Simulation summary

| Formula | Space group | Case | Theory | Result |
|---|---|---|---|---|
| Y6IrI10 (001) surface | P-1 | terminated by I over I and I | r²SCAN+rVV10 | outward relaxation of surface I atoms relative to the slab center -0.03 angstrom |
| Zn2GaO2N | Cmc21 | (110) surface, ending in ZnGaON over ZnGaON, from the bulk band edges | DFT-HSE06 | electron affinity χ 4.20 eV |
| cubic BaMoO3 (111) surface | - | terminated by BaO3 over Mo | DFT-r2SCAN | work function Φ 2.15 eV |
| Zn4P6ON12 | I-43m | lithium substitutional on zinc (Li_Zn), in equilibrium with the phases into which the crystal would decompose | r²SCAN with HSE06 band edges | formation energy with the Fermi level at midgap 1.43 eV |